Simulation summary

r2SCAN-L gives orthorhombic LaO3 (No. 63) a N(E) within ~0.2 eV of EF of 0.177 states/eV per atom.

vdW-DF-cx predicts that the (010) surface of TiCoAs (Pnma) (7.3 Å film) has a N(E) within ~0.2 eV of EF of 0.881 states/eV per atom.

PBEsol predicts that a (11-20)-oriented rhombohedral Fe3Co3Ni surface (No. 160) (3.7 Å slab) has a N(E) within ~0.2 eV of EF of 1.113 states/eV per atom, a spin polarization ratio near the Fermi energy of -72.15 % and a largest local spin magnetic moment μ_spin of 2.952 Bohr magnetons.

r2SCAN+SOC gives a (001)-oriented tetragonal ScNbGe surface (No. 139) (22.2 Å slab) a N(E) within ~0.2 eV of EF of 0.856 states/eV per atom.